DFT results

Within r²SCAN, Zr on Sc's site in ScAl7N8 (Cm) (an ordered alloy) (remark: this charge state isn't settled) is found to have a distance between Zr and its nearest neighbor N in the 0 charge state of 2.03 Å and an off-centre displacement of the Zr atom at charge 0 of 0.15 Å.

Zr on Ga's site in wurtzite GaN (P63mc) was studied in HSE, where its distance between Zr and its nearest neighbor N in the +1 charge state equals 2.04 Å and its off-centre displacement of the Zr atom at charge +1 equals 0.04 Å.